Simulation summary

ωB97X-D3(BJ) gives the transition structure for formation of Ti(CH3)F3 and Al(CH3)2F via gas-phase ligand exchange of TiF4 with Al(CH3)3 (singlet path, step 2 of 2) a titanium–fluorine distance for the bond that the reaction cleaves of 2.23 Å, a Mayer bond order (MBO) of the Ti–F bond cleaved during the reaction of 0.23, an aluminum–carbon distance for the bond that the reaction cleaves of 3.28 Å, a Mayer bond order (MBO) of the Al–C bond cleaved during the reaction of 0.05, a Ti-C bond distance (bond that forms during the reaction) of 2.07 Å and a Mayer bond order of the Ti–C bond formed in the reaction of 1.11.